Simulation summary

## MgCd2ZnSe4 (I-4)
DFT (PBE) results
a-axis length: 6.034 Å
cell parameter along the c axis: 12.04 Å

## SnSi₂CGe₂ (P3m1), Bi on the Ge site (Bi_Ge) (next to 3 Si and 1 Sn), 1 in 8
DFT (PBEsol) results
a-axis length: 3.837 Å
cell parameter along the c axis: 9.439 Å
⟨dNN⟩ (dopant site, 4-fold coordination): 2.669 Å
relative variation of the volume per atom: 3.033 %